DFT results

We ran HSE06 on Pt on Si's site next to interstitial C in diamond cubic Si (space group Fd-3m) (charge -1, spin 1/2, about Cs symmetry, nucleus: Si with 1 C at 1.81 Å and 3 Si at 2.34 to 2.42 Å, 1.81 Å from the atom with the most spin) and found that its N↑ − N↓ in the atom's Voronoi cell is 0.009 electrons, its Ns↑ − Ns↓ in the atom's PAW sphere is -0.004 electrons, its PAW-sphere p spin population of the atom is -0.013 electrons and its Nd↑ − Nd↓ in the atom's PAW sphere is 0.012 electrons.